Simulation summary

compound; symmetry; case; functional; remark; result
SiF-Si bond at a vertex of a ten-atom silicon cage with H caps, as on Si(111), under aqueous H2O2/HCl oxidation; -; nonconcerted oxidation, 3 additional explicit H₂O, 1 M preformed etchant complex; ωB97M-V/SMD//B3LYP-D4; this method missed its lab check; "ΔG(separated reactants → reactant complex) at 25 °C 26.7 kJ/mol; ΔGIM relative to the sum of the isolated reactants (adduct intermediate, T = 25 °C) 91.4 kJ/mol; relative Gibbs energy of TS2 at 25 °C (forming Si-O, breaking Si-Si and O-O, transferring H, separated reactants = 0) 100.0 kJ/mol; G_rel of the product complex (25 °C, reference: infinitely separated reactants) -480.6 kJ/mol"
Si2N2O; Cmc2_1, orthorhombic; C–O complex (C_N–O_N), charge +1, spin 1/2, about C1 symmetry, nucleus: Si with 1 O at 1.62 Å, 2 N at 1.71 to 1.73 Å and 1 C at 1.82 Å, 1.82 Å from the atom with the most spin; HSE06; -; "integrated spin magnetization in the atom's Voronoi volume 0.013 electrons; l = 0 projected spin population in the atom's PAW sphere -0.004 electrons; PAW-sphere p spin population of the atom -0.006 electrons; d-projected spin magnetization within the atom's PAW sphere 0.008 electrons"
zinc blende GaAs; F-43m, cubic; F-for-As substitution, spin magnetic moments of 0 and 1 μB in charge states +2 and +1, respectively; r²SCAN; "one charge is never the lowest (negative U); such energies were too low in their lab check"; "classical (Franck-Condon) emission energy for radiative electron capture at charge +2 0.13 eV; vertical photoionization energy for electron emission from charge state +1 0.95 eV; vertical hole photoionization energy of the defect in charge state +2 0.83 eV"
bare MgO(100); -; N atom (bonded to 2 C and Sn) of intact adsorbed Sn(NMe2)4, coverage 0.71 per nm²; HSE06 ΔSCF on r²SCAN+rVV10 geometries; its lab check passed, but had no case like this; N 1s core ionization energy (relative to the vacuum level of the surface with no adsorbate, calibrated using one experimental peak) 402.18 eV